Computed values

The reaction OH* + BuPO3H2 → O2P(OH)Bu* + H2O (BuPO3H2 = butylphosphonic acid) on amorphous MoO3 with 4.1 OH/nm² (model of the native oxide on Mo) (1.46 nm² cell, gas at 10 Pa) was studied in transition-state theory on optB88-vdW//r2SCAN+rVV10 (remark: r2SCAN+rVV10 missed its lab check on sticking probabilities; a higher saddle may lie on the way; no saddle was found; one patch of a glass that a learned potential made; the path is probably at a poor site), where its base-10 logarithm of the reactive sticking coefficient, 250 °C equals -0.4. Within transition-state theory with Eckart tunneling on ωB97M-V//ωB97X-D3(BJ), the gas-phase ligand exchange MoH2Cp2 + Al(C2H5)3 → MoH(C2H5)Cp2 + AlH(C2H5)2 (remark: not checked against measurements) is found to have a log₁₀ reaction probability per collision (100 °C, high-pressure limit) of -26.9, a log₁₀ reaction probability per collision (200 °C, high-pressure limit) of -22.7, a log₁₀ reaction probability per collision (300 °C, high-pressure limit) of -19.9 and a log₁₀ reaction probability per collision (400 °C, high-pressure limit) of -17.9. The reaction OH* + aniline → NHPh* + H2O on hydroxylated monoclinic ZrO2(-111), with 4.5 bridging OH per nm² (1.33 nm² cell, gas at 10 Pa) was studied in transition-state theory on HSE06-D3(BJ)//r2SCAN+rVV10 (remark: r2SCAN+rVV10 missed its lab check on sticking probabilities), where its base-10 logarithm of the reactive sticking coefficient, 250 °C equals -0.1. the gas-phase addition MoOCl4 + CH3OH → Mo(CH3O)(OH)Cl4 was studied in transition-state theory with Eckart tunneling on ωB97M-V//ωB97X-D3(BJ) (ωB97X-V for some structures) (remark: not checked against measurements; may be far slower at low pressure), where its log₁₀ reaction probability per collision (100 °C, high-pressure limit) equals -18.8, its log₁₀ reaction probability per collision (200 °C, high-pressure limit) equals -16.1, its log₁₀ reaction probability per collision (300 °C, high-pressure limit) equals -14.2 and its log₁₀ reaction probability per collision (400 °C, high-pressure limit) equals -12.9. Within transition-state theory on r2SCAN+rVV10, the reaction RuO4 → RuO3* + O* at a full inhibitor layer of aniline (bound by aniline → C6H6N* + ½ H2; 1.9 per nm²) on Ru(0001) (clean surface) (1.57 nm² cell, gas at 10 Pa) (remark: not checked against measurements; an upper limit; with estimated vibrations) is found to have a base-10 logarithm of the reactive sticking coefficient, 250 °C of 0.0. RuF5 + SiH2Cl2 → RuClF4 + SiH2ClF (gas-phase ligand exchange) was studied in transition-state theory with Eckart tunneling on ωB97M-V//ωB97X-D3(BJ) (remark: not checked against measurements; overstated, as the saddle lies below the reactants), where its log₁₀ reaction probability per collision (100 °C, high-pressure limit) equals 0.0, its log₁₀ reaction probability per collision (200 °C, high-pressure limit) equals -0.2, its log₁₀ reaction probability per collision (300 °C, high-pressure limit) equals -0.8 and its log₁₀ reaction probability per collision (400 °C, high-pressure limit) equals -1.4. Within transition-state theory with Eckart tunneling on ωB97M-V//ωB97X-D3(BJ), the gas-phase reaction Al(CH3CH(CH3)O)(CH3)2 + SiH(NH2)3 → AlH(CH3)2 + Si(NH2)3(OCH(CH3)2) (second reactant: a molecular model of a hydride on nitride; surface modeled: silicon nitride) (remark: not checked against measurements; overstated, as the saddle lies below the reactants) is found to have a log₁₀ reaction probability per collision (100 °C, high-pressure limit) of -7.1, a log₁₀ reaction probability per collision (200 °C, high-pressure limit) of -7.2, a log₁₀ reaction probability per collision (300 °C, high-pressure limit) of -7.3 and a log₁₀ reaction probability per collision (400 °C, high-pressure limit) of -7.3. The reaction HfCp2Cl2 → Hf(C5H5)2Cl* + Cl* (HfCp2Cl2 = dichlorobis(cyclopentadienyl)hafnium) on W(110) (clean surface) (1.13 nm² cell, gas at 10 Pa) was studied in transition-state theory on r2SCAN+rVV10 (remark: this method missed its lab check on sticking probabilities; an upper limit; no saddle was found), where its base-10 logarithm of the reactive sticking coefficient, 250 °C equals 0.0. The reaction O-H* + ZrCp(NMe2)3 → O-Zr(C5H5)(NMe2)2* + HNMe2 (with further changes of bonds; ZrCp(NMe2)3 = (cyclopentadienyl)tris(dimethylamido)zirconium) on amorphous SiO2 surface bearing 4.1 OH groups per nm² (1.45 nm² cell, gas at 10 Pa) was studied in transition-state theory on rev-vdW-DF2//r2SCAN+rVV10 (remark: this method missed its lab check on sticking probabilities; an upper limit; no saddle was found; one patch of a glass that a learned potential made; the slab has a lower form), where its base-10 logarithm of the reactive sticking coefficient, 250 °C equals 0.0. the gas-phase reaction Al(CH3)3 + cyclo[OSiH2OSiH2] → Al(OSiH2OSiH2CH3)(CH3)2 (second reactant: a molecular model of a siloxane ring of two Si; surface modeled: silica) was studied in transition-state theory with Eckart tunneling on ωB97M-V//ωB97X-D3(BJ) (remark: not checked against measurements; overstated, as the saddle lies below the reactants), where its log₁₀ reaction probability per collision (100 °C, high-pressure limit) equals 0.0, its log₁₀ reaction probability per collision (200 °C, high-pressure limit) equals -0.2, its log₁₀ reaction probability per collision (300 °C, high-pressure limit) equals -0.7 and its log₁₀ reaction probability per collision (400 °C, high-pressure limit) equals -1.3. Within transition-state theory with Eckart tunneling on ωB97M-V//ωB97X-D3(BJ), the gas-phase reaction NH3 + SiH(NH2)3 → H2 + Si(NH2)4 (second reactant: a molecular model of a hydride on nitride; surface modeled: silicon nitride) (remark: not checked against measurements) is found to have a log₁₀ reaction probability per collision (100 °C, high-pressure limit) of -23.7, a log₁₀ reaction probability per collision (200 °C, high-pressure limit) of -19.9, a log₁₀ reaction probability per collision (300 °C, high-pressure limit) of -17.4 and a log₁₀ reaction probability per collision (400 °C, high-pressure limit) of -15.6. Within transition-state theory on optB88-vdW//r2SCAN+rVV10, the reaction [C2H5O]* + MoCl5 → Cl* + [C2H5O]MoCl4 at a full inhibitor layer of ethanol (bound by EtOH + OH* → C2H5O* + H2O; 5.4 per nm²), less one molecule per cell, on amorphous Al2O3 surface bearing 7.2 OH groups per nm² (1.11 nm² cell, gas at 10 Pa) (remark: not checked against measurements; no saddle was found; one patch of a glass that a learned potential made; the products lie above the transition state; the slab has a lower form; with estimated vibrations) is found to have a base-10 logarithm of the reactive sticking coefficient, 400 °C of -1.5. Within transition-state theory on ωB97M-V//r2SCAN+rVV10, the reaction [C2H6N]* + HfCl4 → Cl* + [C2H6N]HfCl3* at a full inhibitor layer of (dimethylamino)trimethylsilane (bound by SiMe3(NMe2) → SiC3H9* + C2H6N*; 0.8 per nm²) on bare amorphous HfO2 surface (1.19 nm² cell, gas at 10 Pa) (remark: not checked against measurements; a higher saddle may lie on the way; an upper limit; one patch of a glass that a learned potential made; with estimated vibrations) is found to have a base-10 logarithm of the reactive sticking coefficient, 250 °C of 0.0. the gas-phase reaction CH3CH2OH + Si(OCH3)(OSiH3)3 → Si(OH)(OSiH3)3 + CH3CH2OCH3 (second reactant: a molecular model of a methoxy group; surface modeled: silica) was studied in transition-state theory with Eckart tunneling on ωB97M-V//ωB97X-D3(BJ) (remark: not checked against measurements), where its log₁₀ reaction probability per collision (100 °C, high-pressure limit) equals -44.1, its log₁₀ reaction probability per collision (200 °C, high-pressure limit) equals -36.1, its log₁₀ reaction probability per collision (300 °C, high-pressure limit) equals -30.9 and its log₁₀ reaction probability per collision (400 °C, high-pressure limit) equals -27.1. Within transition-state theory with Eckart tunneling on ωB97M-V//ωB97X-D3(BJ), the gas-phase protolysis Pt(MeCp)(CH3)3 + N2H4 → Pt(NH2NH)(MeCp)(CH3)2 + CH4 (remark: this method missed its lab check on rates) is found to have a log₁₀ reaction probability per collision (100 °C, high-pressure limit) of -30.9, a log₁₀ reaction probability per collision (200 °C, high-pressure limit) of -25.9, a log₁₀ reaction probability per collision (300 °C, high-pressure limit) of -22.4 and a log₁₀ reaction probability per collision (400 °C, high-pressure limit) of -20.0. Within transition-state theory with Eckart tunneling on ωB97M-V//ωB97X-D3(BJ) (ωB97X-V for some structures), the gas-phase reaction MoOF4 + SiF(OSiH3)3 → Mo(OSi(OSiH3)3)F5 (second reactant: a molecular model of a fluoride; surface modeled: silica) (remark: not checked against measurements) is found to have a log₁₀ reaction probability per collision (100 °C, high-pressure limit) of -23.4, a log₁₀ reaction probability per collision (200 °C, high-pressure limit) of -19.8, a log₁₀ reaction probability per collision (300 °C, high-pressure limit) of -17.5 and a log₁₀ reaction probability per collision (400 °C, high-pressure limit) of -15.8.